First-principles data

Ta2WV3C6 in No. 12, neutral Ta on the vanadium site (site 2 of 2), supercell size: 24 atoms, reference: pure elements / r2SCAN meta-GGA / defect formation energy -0.2 eV
CdSe in No. 59, (1 0 0) slab, d_slab = 4.3 Å / MACE-MPA-0 (machine-learned potential) / surface energy γ 0.2 J/m^2
TiAl7 in No. 225, neutral O interstitial, Al-rich case, periodic cell with 32 atoms / SevenNet-0 (machine-learned potential) / defect formation energy -3.5 eV
IrCo in No. 141, neutral Co vacancy defect, periodic cell with 36 atoms / BEEF-vdW (remark: doubtful) / total magnetic moment per cell 16.38 μB
NiAlP in No. 216, (1 1 0) slab, d_slab = 15.4 Å / HSE06 hybrid DFT (remark: doubtful: it includes the strain energy of another functional's geometry) / surface energy γ 1.2 J/m^2
Pt9Sn2Bi in No. 123, neutral Pt vacancy defect (site 3 of 4), periodic cell with 24 atoms / r2SCAN+SOC / density of states within about 0.4 eV of the Fermi energy 0.447 states/eV per atom
HfZrCS in No. 187, neutral C self-interstitial, supercell size: 32 atoms, reference: pure elements / MACE-MPA-0 (machine-learned potential) / defect formation energy 2.4 eV
WCo3, (100) film, ~8 Å thick ({0001} of the parent hexagonal lattice) / HISS / calculated band gap 0.0 eV